Calculated properties

Compound & Symmetry & Case & Functional & Remark & Result & experimental value \\
\hline
Pr$_{24}$Mg$_7$Pd & P4/mmm & non-spin-polarized & DFT (r2SCAN) & - & formation energy -0.04 eV/atom & - \\
CsBiS$_2$ & R$\bar{3}$m & - & r2SCAN+rVV10 & - & density 5.60 g/cm³; energy above competing phases -27 meV/atom; cohesive energy 3.30 eV/atom & - \\
HfNbSn(001) surface & I4/mmm & - & DFT (r2SCAN) & - & work function 3.76 eV & - \\
hexagonal diamond silicon(10$\bar{1}$0) surface & P6$_3$/mmc & - & r2SCAN+rVV10 & - & semilocal electron affinity 4.19 eV; semilocal ionisation energy 4.75 eV & Si (cubic, Fd-3m): electron affinity 4.05 eV; Si (phase not stated): ionisation energy 5.15 eV (single crystal, cleaved surface, high-resistivity range, photoelectric threshold) \\
Ba3TiO5 & I4/mcm & (301) surface & DFT (r2SCAN) & may be polar & surface energy 0.78 J/m2 & - \\
Ca2AgAl & Cmcm & - & DFT (r2SCAN) & - & net magnetic moment 0.00 μB/atom & - \\
In$_5$Sn$_6$(10$\bar{1}$) surface & C2/m & - & RPBE & - & surface energy 0.23 J/m2 & - \\
Ca3Ga2N4 & C2/c & (101) surface, against: water & DD-RSH-CAM, as a correction to r2SCAN+rVV10 & - & ionisation energy by DD-RSH-CAM 3.77 eV; electron affinity by DD-RSH-CAM 0.18 eV & - \\